Simulation summary

At the PBE0-D3(BJ)//ωB97X-D3(BJ) level, the gas-phase ion-pair formation e⁻ + SnH2(NMe2)2 → SnH(NMe2)2⁺ + H⁻ + e⁻ (remark: not checked against measurements) shows a thermodynamic energy threshold E_thr at 0 K of 8.55 eV.

At the harmonic transition-state theory on r2SCAN+rVV10//rev-vdW-DF2 level, Br–H bond scission in adsorbed HBr on Mo(110) with a Br precoverage of 3.6 × 10^14 cm⁻² (supercell area of 1.12 nm²) (remark: the same calculation in rev-vdW-DF2 missed its lab check on clean surfaces' barriers; the saddle is mainly another motion than the bond's breaking) shows a log10 of the forward rate constant in s⁻¹ at 200 °C of 12.7, a log10 of the forward rate constant in s⁻¹ at 300 °C of 12.8, a log10 of the forward rate constant in s⁻¹ at 400 °C of 12.8 and a log10 of the backward rate constant in site⁻¹ s⁻¹ at 300 °C and unit coverages of -8.7.

At the rev-vdW-DF2 level, cleavage of adsorbed SiH into coadsorbed H and Si on an Rh(211) surface with a preexisting Si coverage of 20.6 nm⁻² (supercell area of 1.07 nm²) (remark: this method missed its lab check on clean surfaces' barriers; the surface itself rearranges; the layer rearranges into a lower form than its reference; the layer has a lower arrangement that the search missed; the barrier may be too high, as the path starts above the reactants' lowest state; counts from the reactant's rearranged layer; the top may be too high, as its layer is in a higher form than the reactant's; a lower path, on which other bonds change too, may exist) shows an activation energy (E_a) relative to the adsorbed reactant state of 1.24 eV.

At the RPBE on rescaled r2SCAN geometries level, a free-standing (110) slab, 0.67 nm thick, of W in #229 (slab of 3 atomic layers, ordered N adlayer (7 atoms/nm²) on the top surface, 300 K, transport along [001]) (remark: not checked against measurements) shows a ballistic conductance per unit width at E − E_F = -0.2 eV of 7.97 G₀/nm, a ballistic conductance per unit width at E − E_F = -0.1 eV of 8.82 G₀/nm, a ballistic conductance per unit width at E − E_F = +0.1 eV of 6.84 G₀/nm and a ballistic conductance per unit width at E − E_F = +0.2 eV of 6.32 G₀/nm.

According to DFT (r2SCAN), a single N-for-O substitution in an amorphous oxide with cation composition In:Ga:Zn = 2:3:1 (O site originally coordinated by two Ga (1.88, 2.02 Å), one Zn (2.12 Å) and one In (2.22 Å)) (remark: a learned potential made the glass; not checked against measurements, and a related check on crystals missed; one site in one model) has an E(1+/1−) - E_VBM of 0.46 eV.

At the r2SCAN on HSE06 geometries level, cobalt at a substitutional site in diamond cubic Si (charge 0, spin 1/2, about C3v symmetry, nucleus: Si with 1 Co at 2.31 Å and 3 Si at 2.35 Å, 2.31 Å from the atom with the most spin) (remark: not fully relaxed; may be spin-contaminated) shows a net spin within the atom's Voronoi cell of 0.118 electrons.

According to ωB97X-D3(BJ), gaseous TaEtCl3⁺ (singlet, rearranged, cation of: trichloro(ethyl)tantalum) has a minimum interatomic separation between Ta and C of 2.056 Å and a minimum interatomic separation between Ta and Cl of 2.210 Å.

At the DFT (r2SCAN) level, the 21 O atoms (those within 4 Å of the defect) at an O vacancy holding two H (charge 0; as two H on metals; the missing O was bonded to 2 In and 1 Zn; nearest metals In at 2.1 Å, In at 2.1 Å, Zn at 2.2 Å, In at 3.2 Å and Zn at 3.2 Å) in a-InGaZnO (In:Ga:Zn = 5:1:3) (remark: not checked against measurements; a learned potential made the glass) shows an initial-state ⟨E_B(defect) − E_B(no defect)⟩ for the O 1s level of the same atoms of -0.12 eV.

According to rev-vdW-DF2, an ordered monolayer of the sulfonic acid C8H18O3S (R-SO3H → RSO3* + H*, R = octyl, H* on a surface anion) on clean (0001) facet of α-phase Al2O3 (molecules packed at 2.56 per nm², 1 to a cell) (remark: not checked against measurements) has a per-molecule reaction energy ΔE_r (from the uncoated surface and gaseous reactant, ΔE_r < 0 favorable) of -3.39 eV and an area-normalised energy of reaction between the uncoated substrate and the vapour (negative when exothermic) of -8.7 eV/nm².

At the hybrid DFT (HSE06) level, an aluminum-for-titanium substitution in antiferrodistortive SrTiO3 (charge 0, spin 1/2, about C1 symmetry, nucleus: O with 2 Ti at 1.91 to 2.04 Å and 2 Sr at 2.65 to 2.73 Å, 2.72 Å from the atom with the most spin) (remark: this charge is never the stable one; some of the distortion may be the host's own) shows a Fermi contact hyperfine coupling a_iso of ¹⁷O of -8.10 MHz, an A_dip(¹⁷O) (A∥ = A_iso + 2A_dip) of -9.62 MHz, a nuclear quadrupole coupling constant of ¹⁷O of -1.54 MHz, an EFG asymmetry (V_xx − V_yy)/V_zz of 0.84, a net spin within the atom's Voronoi cell of 0.056 electrons and a s contribution to the site's PAW-sphere spin magnetisation of 0.001 electrons.

According to RPBE on r2SCAN geometries, a single interstitial Rh atom in a-Ti42C17N41 (largest-void insertion with ionic relaxation, mean of the per-site values) (remark: the same calculation in r2SCAN missed its lab check; a learned potential made the glass; single hops understate the barrier to diffusion) has a min E_m (single hop) of 0.98 eV and an E_sol at the saddle point of the easiest hop, referenced to bulk Rh of 1.44 eV.

At the r2SCAN+rVV10 level, polar o-Hf0.5Zr0.5O2 co-doped on the cation sublattice with Al (6.25%) and Ta (6.25%) ((001)-oriented film at -2% biaxial strain, single Hf14Zr14Al2Ta2O64 special quasirandom structure) shows an effective coordination number (ECN) of Ta of 6.6, an average length of bonds to Ta of 2.030 Å, an effective coordination number (ECN) of O of 3.3 and an average length of bonds to O of 2.096 Å.

At the optB88-vdW//rev-vdW-DF2 level, the cyclo[CH(SiCl2)CHCHCHCH](ad) → C5H5(ad) + SiCl2(ad) step on the Si termination of C49-TiSi2(021) (unit cell with a < c < b) (remark: the same calculation in rev-vdW-DF2 missed its lab check) shows an activation energy (E_a) relative to the adsorbed reactant state of 0.61 eV.

According to ωB97M-V//ωB97X-D3(BJ), the gas-phase dissociation SnEt3 → SnEt2 + C2H5 (remark: not checked against measurements) has a bond dissociation energy at 0 K of 1.53 eV.

According to r2SCAN+rVV10, cubic rocksalt (B1) AlN with zinc and vanadium substituting 33.3% and 16.7% of the cations, respectively (fully relaxed, single Al24Zn16V8N48 SQS) (remark: this method missed its lab check) has a ΔE relative to wurtzite of 323.1 meV per formula unit.

At the LC-ωPBE-D3(BJ)/SMD//B3LYP-D4 with no outer waters and a literature proton hydration energy level, [Cr(HO2)(H2O)5]2+ = [Cr(HO2)(OH)(H2O)4]+ + H+ (aqueous) (ligand, in any protonation state: peroxide) (remark: the same calculation in ωB97M-V/SMD missed its lab check; the method's mean absolute error on like measurements is 4.1 log units) shows an acid dissociation exponent at 25 °C of 2.1.